Calculated properties

As measured, MnRh (tetragonal CuAu (L1_0) type, P4/mmm) has an ordered moment of 2.3 μB (for Mn, 77 K, neutron diffraction). With MS-PBEl, we obtain for CsCl-type MnRh (remark: not the ground state) a density of states within about 0.4 eV of the Fermi level of 1.008 states/eV per atom and a largest spin moment on one atom of 3.844 μB.
Calculations on LiLuS$_{2}$ [No. 166] with r2SCAN yield a static dielectric constant of 17.
Calculations on As$_{2}$Sr [No. 11] with SCAN (remark: doubtful: it includes the strain energy of another functional's geometry) yield a formation energy of -0.9 eV/atom.
Calculations on YAu2Al [Fm-3m] with MS-PBEl yield a density of states within about 0.2 eV of the Fermi level of 0.412 states/eV per atom.
Calculations on Lu3AsS2 [P-3m1] with r2SCAN yield a volume of 20 Å³/atom.
With SCAN+rVV10, we obtain for CdO$_{6}$PbSb$_{2}$ [No. 146] a volume of 16 Å³/atom.
Calculations on AlN$_{4}$Sc$_{2}$Y [No. 166] (at a pressure of 6 GPa) with PET-OMat-S (machine-learned potential) yield a lowest optical phonon at the zone centre (negative if imaginary) of 139.4 cm⁻¹.
Calculations on PPtSr [No. 194] with PBEsol yield an elastic constant C33 of 114.8 GPa, an elastic constant C44 of 35.53 GPa, a Drude plasma energy (mean over directions) of 4.990 eV, a Drude plasma energy (in the basal plane) of 6.040 eV, a Drude plasma energy (along c) of 1.323 eV and a resistivity times mean free path, ρλ (mean over directions) of 14.72 10⁻¹⁶ Ω m².
With HSE06, we obtain for MgHg2ZnTe4 [Pmm2] a volume of 33 Å³/atom.
Experimentally, BP (phase not stated) has a formation enthalpy of -27.6 kcal/mol (298 K, crystalline, fluorine bomb calorimetry). With LDA, we obtain for boron monophosphide [No. 187] a formation energy of 0.8 eV/atom.
With HSE06, we obtain for CuAg [P6/mmm] (on the lattice of CuIn) a computed band gap of 0.0 eV.
Calculations on Ga$_{3}$LaRu$_{2}$ [No. 191] with PBEsol yield a formation energy of -0.4 eV/atom.